First-principles data

formula  space group  case  functional  remark  surface energy σ [J/m^2]  observed
orthorhombic Ag2SiTe3(010)  Cmc21, orthorhombic  11.4 Å film  WC  doubtful: it includes the strain energy of another functional's geometry  0.22  -
Sr3YZn4  P4/mmm  (110) surface, 13.2 Å film  PET-MAD-S 1.6 (machine-learned potential)  -  0.67  -
perovskite RhBiO3(001)  -  10.6 Å film  MACE-MPA-0 (machine-learned potential)  -  0.73  -
ScNi2Ga  Fm-3m  (110) surface, 8.4 Å film  DFT-PBEsol  -  1.54  -
KPbP  P63mc  (11-20) surface, 8.3 Å film  r²SCAN+SOC  doubtful: it includes the strain energy of another functional's geometry  0.46  -
hexagonal Cu2CaGe(10-10)  P63/mmc, hexagonal  3.6 Å film  hybrid DFT (HSE06)  doubtful: it includes the strain energy of another functional's geometry  1.18  -
orthorhombic Co2Cr(010)  Cmcm, orthorhombic  19.1 Å film  DFT-PBEsol  -  3.46  -
Ca2MgIn6  P-3m1  (10-10) surface, 11.1 Å film  r²SCAN+SOC  doubtful: it includes the strain energy of another functional's geometry  0.54  -
Ga3NPSb  P3m1  (11-20) surface, 7.5 Å film  PET-MAD-S 1.6 (machine-learned potential)  -  0.19  -
RbNaZnS2  C2/c  (100) surface, 10.1 Å film  DFT (r2SCAN)  -  0.56  -
CaZnSbH  R-3m  (11-20) surface, 10.8 Å film  TM  doubtful: it includes the strain energy of another functional's geometry  0.61  -
Mn2CoAl2B2  Cmmm  (100) surface, 7.1 Å film  PET-OMat-S (machine-learned potential)  -  2.95  -
tetragonal AlAgSe2(101)  P42/m, tetragonal  12.9 Å film  DFT-PBEsol  -  0.36  -
Y2NiF8  C2/m  (001) surface, 8.6 Å film  hybrid DFT (HSE06)  -  0.61  -
cubic InAuSb(110)  F-43m, cubic  11.8 Å film  DFT (LDA)  doubtful: it includes the strain energy of another functional's geometry  0.57  -
tetragonal CuPt(001)  I41/amd, tetragonal  20.9 Å film  MEAM (force field)  -  2.01  -
tetragonal ordered TiIn0.8Ga0.2(110)  P4/mmm, tetragonal  6.2 Å film  DFT (r2SCAN)  -  1.43  -
rhombohedral GeHfO3(11-20)  R3m, rhombohedral  5.8 Å film  DFT (r2SCAN)  -  0.73  -
MgBiO3  R-3  (11-20) surface, 8.4 Å film  HISS+SOC  doubtful: it includes the strain energy of another functional's geometry  0.79  -
orthorhombic Fr2Te3(110)  Cmc21, orthorhombic  13.9 Å film  DFT-PBEsol  -  0.16  -
orthorhombic Al2GaP3(110)  C2221, orthorhombic  5.2 Å film  DFT (r2SCAN)  -  1.15  -
orthorhombic Zn8Pt2Mn(010)  Immm, orthorhombic  10.5 Å film  DFT (r2SCAN)  not the ground state  0.92  -
tetragonal Nb4N5(100)  I4/m, tetragonal  6.8 Å film  PET-OMAD-S (machine-learned potential)  -  1.86  -
trigonal Nb2CN(11-20)  P3m1, trigonal  6.2 Å film  PET-OMAD-S (machine-learned potential)  -  2.56  -
LaPdAgSn2  P4/nmm  (100) surface, 9.1 Å film  r²SCAN+SOC  doubtful: it includes the strain energy of another functional's geometry  1.03  -
TiW6  R-3  (11-20) surface, 11.8 Å film  EAM (force field)  -  3.08  -
anatase (TiO2)  -  (101) surface, 7.0 Å film  hybrid DFT (HSE06)  -  0.51  TiO2 (anatase, I41/amd): mean surface energy = 0.74 J/m² (anhydrous surface)
hexagonal BiSF(11-20)  P63mc, hexagonal  6.0 Å film  HISS  doubtful: it includes the strain energy of another functional's geometry  0.39  -
Cs2TeCl4I2  I4/mmm  (101) surface, 6.3 Å film  r²SCAN+D3(BJ)-ATM  -  0.11  -
orthorhombic Al2IrLa(110)  Cmcm, orthorhombic  7.8 Å film  optB88-vdW  doubtful: it includes the strain energy of another functional's geometry  1.56  -
rhombohedral Ti2CSb(11-20)  R-3m, rhombohedral  8.0 Å film  r²SCAN+rVV10  -  1.95  -
AgCu2  I4/mmm  (110) surface, 3.8 Å film  DFT (r2SCAN)  -  1.33  -